Computed values

Calculations on o-Hf0.5Zr0.5O2 (Pca2₁, polar) with 3.12% of O sites vacant and uncompensated ((001)-oriented film at -2% epitaxial strain, biaxial, one Hf16Zr16O62 special quasirandom structure, uniform switching through the Pbcm phase, oxygen ions passing through the cation planes) with DFT-LDA (remark: the same calculation in r2SCAN+rVV10 missed its lab check; real films switch at far lower fields) yield an intrinsic switching field from the maximum slope of the energy path, forward of 18.6 MV/cm and an ideal coercive field from the steepest point of the switching energy profile, backward of 18.3 MV/cm.
Calculations on ZrO2 (polar orthorhombic Pca2₁) doped with Er on 6.25% of the cation sublattice and charge-balanced by vacancies on 1.56% of O sites ((111)-oriented film at +2% epitaxial strain, biaxial, one Zr30Er2O63 special quasirandom structure, uniform switching through the Pbcm phase, oxygen ions passing through the cation planes) with r2SCAN+rVV10 (remark: this method missed its lab check; real films switch at far lower fields) yield an intrinsic switching field from the maximum slope of the energy path, forward of 16.5 MV/cm and an ideal coercive field from the steepest point of the switching energy profile, backward of 15.4 MV/cm.
With r2SCAN+rVV10, we obtain for wurtzite GaN with Li on 2.08% of the cation sites and Ti on 4.17% of the cation sites (stress-free, one quasi-random Ga45Ti2LiN48 cell, uniform polarization reversal through the layered hexagonal structure) (remark: this method missed its lab check; real films switch at far lower fields) an intrinsic switching field from the maximum slope of the energy path, forward of 36.2 MV/cm and an ideal coercive field from the steepest point of the switching energy profile, backward of 36.2 MV/cm.
With r²SCAN, we obtain for polar orthorhombic (Pca21) HfO2 with N on 3.12% of the anion sites and F on 3.12% of the anion sites (stress-free, Hf32O60N2F2 cell, uniform polarization reversal with oxygen crossing the cation planes, through Pbcm) (remark: the same calculation in r2SCAN+rVV10 missed its lab check; real films switch at far lower fields) an intrinsic switching field from the maximum slope of the energy path, forward of 20.3 MV/cm and an ideal coercive field from the steepest point of the switching energy profile, backward of 19.9 MV/cm.
Calculations on polar orthorhombic (Pca21) ZrO2 with Sr on 3.12% of the cation sites and W on 3.12% of the cation sites (stress-free, one quasi-random Zr30SrWO64 cell, uniform polarization reversal with the polar and spacer layers swapping roles) with r2SCAN+rVV10 (remark: this method missed its lab check; real films switch at far lower fields) yield an intrinsic switching field from the maximum slope of the energy path, forward of 8.0 MV/cm and an ideal coercive field from the steepest point of the switching energy profile, backward of 7.5 MV/cm.
Calculations on polar orthorhombic (Pca21) Hf0.5Zr0.5O2 with Al on 3.12% of the cation sites, Sc on 3.12% of the cation sites and compensating vacancies on 1.56% of the O sites (stress-free, one quasi-random Hf15Zr15AlScO63 cell, uniform polarization reversal with oxygen crossing the cation planes, through Pbcm) with r2SCAN+rVV10 (remark: this method missed its lab check; real films switch at far lower fields) yield an intrinsic switching field from the maximum slope of the energy path, forward of 13.8 MV/cm and an ideal coercive field from the steepest point of the switching energy profile, backward of 13.8 MV/cm.
Calculations on polar o-Hf0.5Zr0.5O2 with 12.5% of the cations replaced by Ti (film orientation (001), biaxial strain -2%, one Hf14Zr14Ti4O64 SQS, switching path: uniform, polar ↔ spacer layer swap) with GGA-PBEsol (remark: the same calculation in r2SCAN+rVV10 missed its lab check; real films switch at far lower fields) yield an intrinsic switching field from the maximum slope of the energy path, forward of 15.9 MV/cm and an ideal coercive field from the steepest point of the switching energy profile, backward of 15.2 MV/cm.
With DFT-LDA, we obtain for polar orthorhombic (Pca21) HfO2 with La on 12.5% of the cation sites and compensating vacancies on 3.12% of the O sites, with the dopants filling adjacent cation planes in turn, normal to the polar phase's a axis (stress-free, Hf28La4O62 cell, uniform polarization reversal with the polar and spacer layers swapping roles) (remark: the same calculation in r2SCAN+rVV10 missed its lab check; real films switch at far lower fields) an intrinsic switching field from the maximum slope of the energy path, forward of 10.0 MV/cm and an ideal coercive field from the steepest point of the switching energy profile, backward of 8.0 MV/cm.
With r²SCAN, we obtain for ZrO2 (polar orthorhombic Pca2₁) doped with Ga on 6.25% of the cation sublattice and charge-balanced by vacancies on 1.56% of O sites ((111)-oriented film at +2% epitaxial strain, biaxial, one Zr30Ga2O63 special quasirandom structure, uniform switching through the Pbcm phase, oxygen ions passing through the cation planes) (remark: the same calculation in r2SCAN+rVV10 missed its lab check; real films switch at far lower fields) an intrinsic switching field from the maximum slope of the energy path, forward of 14.0 MV/cm and an ideal coercive field from the steepest point of the switching energy profile, backward of 14.4 MV/cm.
Calculations on polar orthorhombic (Pca21) HfO2 with Y on 6.25% of the cation sites and Nb on 6.25% of the cation sites ((001)-oriented film at 0% epitaxial strain, biaxial, one Hf28Y2Nb2O64 special quasirandom structure, uniform switching through the Pbcm phase, oxygen ions passing through the cation planes) with DFT-LDA (remark: the same calculation in r2SCAN+rVV10 missed its lab check; real films switch at far lower fields) yield an intrinsic switching field from the maximum slope of the energy path, forward of 18.4 MV/cm and an ideal coercive field from the steepest point of the switching energy profile, backward of 18.4 MV/cm.
With DFT-LDA, we obtain for polar orthorhombic (Pca21) HfO2 with Eu on 12.5% of the cation sites and compensating vacancies on 3.12% of the O sites (stress-free, one quasi-random Hf28Eu4O62 cell, uniform polarization reversal with oxygen crossing the cation planes, through Pbcm) (remark: the same calculation in r2SCAN+rVV10 missed its lab check; real films switch at far lower fields) an intrinsic switching field from the maximum slope of the energy path, forward of 22.1 MV/cm and an ideal coercive field from the steepest point of the switching energy profile, backward of 29.4 MV/cm.
With r2SCAN+rVV10, we obtain for polar orthorhombic (Pca21) ZrO2 with La on 6.25% of the cation sites and compensating vacancies on 1.56% of the O sites ((111) film at +2% biaxial strain, one quasi-random Zr30La2O63 cell, uniform polarization reversal with oxygen crossing the cation planes, through Pbcm) (remark: this method missed its lab check; real films switch at far lower fields) an intrinsic switching field from the maximum slope of the energy path, forward of 16.0 MV/cm and an ideal coercive field from the steepest point of the switching energy profile, backward of 14.4 MV/cm.
With r2SCAN+rVV10, we obtain for Hf0.5Zr0.5O2 in the polar orthorhombic Pca2_1 phase (film orientation (101), biaxial strain -1%, one Hf16Zr16O64 SQS, switching path: uniform, polar ↔ spacer layer swap) (remark: this method missed its lab check; real films switch at far lower fields) an intrinsic switching field from the maximum slope of the energy path, forward of 13.1 MV/cm and an ideal coercive field from the steepest point of the switching energy profile, backward of 12.8 MV/cm.
With DFT-LDA, we obtain for AlN (wurtzite), Zn content 16.7% and Hf content 16.7% of cation sites (film orientation (0001), biaxial strain +1%, one Al32Zn8Hf8N48 SQS, switching path: uniform, via layered hexagonal) (remark: the same calculation in r2SCAN+rVV10 missed its lab check; real films switch at far lower fields) an intrinsic switching field from the maximum slope of the energy path, forward of 21.6 MV/cm and an ideal coercive field from the steepest point of the switching energy profile, backward of 21.4 MV/cm.
With r²SCAN, we obtain for Hf0.5Zr0.5O2 (polar orthorhombic Pca2₁) doped with Li on 6.25% of the cation sublattice and charge-balanced by vacancies on 4.69% of O sites (zero pressure, single Hf15Zr15Li2O61 SQS realization, uniform (no nucleation or domain walls) switching through the tetragonal phase) (remark: the same calculation in r2SCAN+rVV10 missed its lab check; the polar phase is strongly distorted; real films switch at far lower fields) an intrinsic switching field from the maximum slope of the energy path, forward of 5.3 MV/cm and an ideal coercive field from the steepest point of the switching energy profile, backward of 2.7 MV/cm.
With r2SCAN+rVV10, we obtain for polar orthorhombic (Pca21) HfO2 with La on 6.25% of the cation sites and Nb on 6.25% of the cation sites ((001)-oriented film at +2% epitaxial strain, biaxial, one Hf28La2Nb2O64 special quasirandom structure, uniform switching through the Pbcm phase, oxygen ions passing through the cation planes) (remark: this method missed its lab check; real films switch at far lower fields) an intrinsic switching field from the maximum slope of the energy path, forward of 16.4 MV/cm and an ideal coercive field from the steepest point of the switching energy profile, backward of 16.0 MV/cm.
Calculations on wurtzite AlN with Be on 4.17% of the cation sites and Ti on 4.17% of the cation sites (stress-free, one quasi-random Al44Be2Ti2N48 cell, uniform polarization reversal through the layered hexagonal structure) with r2SCAN+rVV10 (remark: this method missed its lab check; real films switch at far lower fields) yield an intrinsic switching field from the maximum slope of the energy path, forward of 27.3 MV/cm and an ideal coercive field from the steepest point of the switching energy profile, backward of 26.9 MV/cm.
With r²SCAN, we obtain for polar orthorhombic (Pca21) Hf0.5Zr0.5O2 with Sr on 3.12% of the cation sites and Ta on 6.25% of the cation sites (at zero stress, one Zr15Hf14Ta2SrO64 SQS realization, spatially uniform switching, roles of polar and spacer layers exchanged) (remark: the same calculation in r2SCAN+rVV10 missed its lab check; real films switch at far lower fields) an intrinsic switching field from the maximum slope of the energy path, forward of 11.8 MV/cm and an ideal coercive field from the steepest point of the switching energy profile, backward of 11.4 MV/cm.
Calculations on GaN (wurtzite), Mg content 8.33% and Si content 8.33% of cation sites (film orientation (0001), biaxial strain +2%, one Ga40Mg4Si4N48 SQS, switching path: uniform, via layered hexagonal) with r2SCAN+rVV10 (remark: this method missed its lab check; real films switch at far lower fields) yield an intrinsic switching field from the maximum slope of the energy path, forward of 36.2 MV/cm and an ideal coercive field from the steepest point of the switching energy profile, backward of 35.1 MV/cm.
Calculations on wurtzite BeO with Mg on 8.33% of the cation sites (stress-free, one quasi-random Be44Mg4O48 cell, uniform polarization reversal through the layered hexagonal structure) with r²SCAN (remark: the same calculation in r2SCAN+rVV10 missed its lab check; real films switch at far lower fields) yield an intrinsic switching field from the maximum slope of the energy path, forward of 48.1 MV/cm and an ideal coercive field from the steepest point of the switching energy profile, backward of 47.7 MV/cm.
Calculations on o-ZrO2 (Pca2₁, polar) with 1.56% of O sites vacant and uncompensated ((111) film, 0% biaxial strain, Zr32O63 supercell, uniform polarization reversal via the tetragonal phase) with r2SCAN+rVV10 (remark: this method missed its lab check; real films switch at far lower fields) yield an intrinsic switching field from the maximum slope of the energy path, forward of 10.8 MV/cm and an ideal coercive field from the steepest point of the switching energy profile, backward of 10.8 MV/cm.
Calculations on polar orthorhombic (Pca21) ZrO2 with Ta on 6.25% of the cation sites and N on 3.12% of the anion sites (stress-free, one quasi-random Zr30Ta2O62N2 cell, uniform polarization reversal through the tetragonal structure) with r²SCAN (remark: the same calculation in r2SCAN+rVV10 missed its lab check; real films switch at far lower fields) yield an intrinsic switching field from the maximum slope of the energy path, forward of 8.2 MV/cm and an ideal coercive field from the steepest point of the switching energy profile, backward of 11.2 MV/cm.
Calculations on ZnO (wurtzite), Li content 16.7% and Al content 16.7% of cation sites (fully relaxed, one Zn32Li8Al8O48 SQS, uniform switching through the layered hexagonal (P6_3/mmc) structure) with GGA-PBEsol (remark: the same calculation in r2SCAN+rVV10 missed its lab check; real films switch at far lower fields) yield an intrinsic switching field from the maximum slope of the energy path, forward of 14.2 MV/cm and an ideal coercive field from the steepest point of the switching energy profile, backward of 16.3 MV/cm.
With r2SCAN+rVV10, we obtain for Hf0.5Zr0.5O2 (polar orthorhombic Pca2₁) doped with Er on 6.25% of the cation sublattice and charge-balanced by vacancies on 1.56% of O sites ((111) film, +2% biaxial strain, Hf15Zr15Er2O63 SQS cell, homogeneous polarization switching via the tetragonal phase) (remark: this method missed its lab check; real films switch at far lower fields) an intrinsic switching field from the maximum slope of the energy path, forward of 7.5 MV/cm and an ideal coercive field from the steepest point of the switching energy profile, backward of 7.0 MV/cm.